crystal & space group & case & method & result & experimental value \\
\hline
delta-Bi$_{2}$Pt & - & - & r2SCAN & enthalpy of formation -0.28 eV atom⁻¹ & - \\
(NH4)2Se4 & C2 & - & r2SCAN & ε$_{elec}$ from r2SCAN 4.49 & - \\
CoMnFe$_{4}$O$_{8}$ (cobalt manganese iron oxide) & #216 & start: HSE06 & spin-polarised G₀W₀@HSE06 (with PBEsol+U's spin-orbit coupling added) & E$_{g}$ (HSE06+G0W0+SOC) 2.49 eV; splitting between majority- and minority-spin CBMs (HSE06-based G0W0, SOC included) 2.08 eV; energy of the lowest unoccupied d state above the CBM (G0W0 on HSE06, with SOC) 0.00 eV & - \\
Ba(OH)Cl·2H2O & P4/nmm & - & r2SCAN & enthalpy of formation -1.59 eV atom⁻¹ & BaCl2Ba(OH)2(H2O)4 (phase not stated): formation enthalpy = -3037.6 kJ/mol (298 K) \\
ordered Zr$_{0.5}$Ti$_{0.5}$PtSi & #31 & - & r2SCAN & enthalpy of formation -1.14 eV atom⁻¹ & - \\
CsVCl$_{3}$ (cesium vanadium chloride) & #194 & - & PBEsol & frontier d-band width W 3.07 eV; dominant hopping parameter t for the frontier d bands 0.617 eV; dimensionality of the strong-hopping network 1; spread of the on-site energies of the frontier d orbitals 1.23 eV & - \\
MgPb$_{2}$TeO$_{6}$ & #146 & - & r2SCANh & magnetic moment per atom 0.00 μB per atom & - \\
rocksalt SrSe & - & - & G₀W₀@r2SCAN, before the exciton & calculated G0W0 band gap without excitonic effects 4.04 eV & - \\
Y2Pd2Pb & P4/mbm & - & PBE & magnetic moment per atom 0.00 μB per atom & - \\
Li$_{3}$NiAs$_{2}$ (lithium nickel arsenide) & #224 & - & PBE & volume per atom 16.1 Å3/atom & - \\
Mn$_{3}$CrTe$_{4}$ (manganese chromium telluride) & #121 & - & r2SCAN+rVV10 & volume per atom 27.9 Å3/atom & - \\
Li$_{3}$Cu$_{5}$Hf$_{2}$S$_{8}$ (lithium copper hafnium sulfide) & #119 & - & PBE & magnetic moment per atom 0.00 μB per atom & - \\
Cs(PF6)Ne2 & Fm-3m & - & r2SCAN0 & calculated minimum direct energy gap 10.98 eV; ρ$_{calc}$ 2.74 g/cm^3; ΔE vs. competing phases 23 meV atom⁻¹ & - \\
UTiO$_{5}$ (uranium titanium oxide) & #28 & - & r2SCAN+rVV10 & volume per atom 13.2 Å3/atom & - \\
CrAsO3 & Pnma & - & r2SCAN+U & maximum local magnetic moment 2.50 Bohr magnetons; μ$_{0M}$ 0.00 T; min(E$_{non}$-FM) − E$_{FM}$ -2 meV per magnetic atom & - \\
intermetallic Pd$_{7}$Pt$_{2}$Pb & #65 & - & PBE & ρ$_{calc}$ 13.81 g/cm^3; ΔE vs. competing phases 26 meV atom⁻¹; cohesive energy of the solid 4.10 eV atom⁻¹; Fermi-level density of states 1.57 per eV per atom & - \\
Mg$_{2}$HfO$_{4}$ (magnesium hafnium oxide) & #227 & - & r2SCAN & enthalpy of formation -3.25 eV atom⁻¹ & - \\
intermetallic CaAu$_{2}$Zn & #63 & - & r2SCAN & ρ$_{calc}$ 10.51 g/cm^3; ΔE vs. competing phases -1 meV atom⁻¹; cohesive energy of the solid 3.23 eV atom⁻¹; Fermi-level density of states 0.36 per eV per atom & - \\
AgNiF$_{3}$ (silver nickel fluoride) & #12 & - & r2SCAN+U & ρ$_{calc}$ 5.83 g/cm^3; ΔE vs. competing phases 18 meV atom⁻¹ & - \\
monoclinic SiAs & - & - & r2SCAN+rVV10 & E$_{exf}$ 16.3 meV Å⁻² & - \\
BiRhCl6 & R-3 & - & r2SCAN+rVV10 & calculated minimum direct energy gap 1.47 eV & - \\
ordered CuGa$_{0.5}$Al$_{0.5}$Se$_{2}$ & #82 & - & HSE06 & calculated minimum direct energy gap 1.78 eV & - \\
NaCrF6 & R-3 & - & r2SCAN+U & volume per atom 13.6 Å3/atom & - \\
Cs$_{2}$NaVTe$_{4}$ (cesium sodium vanadium telluride) & #5 & - & HSE06 & calculated E$_{gap}$ 1.46 eV & - \\